SrTiIr in P4/nmm, (100) surface plane, d_slab = 8.6 Å by PET-OMAD-S (machine-learned potential) → specific surface energy 1.11 J m-2
KTlSe₃ in Cmc2₁, (110) surface plane, d_slab = 6.0 Å by WC (remark: doubtful: it includes the strain energy of another functional's geometry) → specific surface energy 0.25 J m-2
BaAg₃Sb₂ in C2/m, (110) surface plane, d_slab = 8.8 Å by r2SCAN+SOC (remark: doubtful: it includes the strain energy of another functional's geometry) → specific surface energy 0.58 J m-2
V3C2 in R-3c, (0001) surface, 9.1 Å film by DFT (PBEsol) → specific surface energy 3.78 J m-2
Ti₂AgAl₃ in Cmmm, (010) surface plane, d_slab = 18.6 Å by HSE06 hybrid DFT (remark: doubtful: it includes the strain energy of another functional's geometry) → specific surface energy 2.04 J m-2
MgTiAu₄ in Cmmm, (010) surface plane, d_slab = 12.9 Å by WC (remark: doubtful: it includes the strain energy of another functional's geometry) → specific surface energy 1.98 J m-2
potassium tetrachloroferrate(III) in P2₁/c, (001) surface plane, d_slab = 14.6 Å by r2SCAN+rVV10 (remark: doubtful: it includes the strain energy of another functional's geometry) → specific surface energy 0.12 J m-2
SrPdZnSn2 in P4/nmm, (100) surface, 4.5 Å film by HSE06 hybrid DFT (remark: doubtful: it includes the strain energy of another functional's geometry) → specific surface energy 0.77 J m-2
LiSrAs in Pnma, (010) surface plane, d_slab = 11.2 Å by MACE-MPA-0 (machine-learned potential) → specific surface energy 0.69 J m-2
Nb3WMo2 in Cmmm, (100) surface, 6.8 Å film by HSE06 hybrid DFT (remark: doubtful: it includes the strain energy of another functional's geometry) → specific surface energy 3.06 J m-2
In₆Al₇ in R3̄m, (101̄1) surface plane, d_slab = 14.3 Å by PET-MAD-S 1.6 (machine-learned potential) → specific surface energy 0.60 J m-2
InGaAs₂ in I4̄2d, (110) surface plane, d_slab = 10.4 Å by HSE06 hybrid DFT → specific surface energy 0.60 J m-2